Simulation summary

ScVB4 (Immm, No. 71) / GGA-PBEsol / room-temperature resistivity 10 uOhm cm